Simulation summary

| crystal | symmetry | theory | lowest zone-center optical phonon frequency (negative if imaginary) [cm⁻¹] |
|---|---|---|---|
| BaSrIrNiO$_6$ | F$\bar{4}$3m | PET-OMat-S (machine-learned potential) | -102.9 |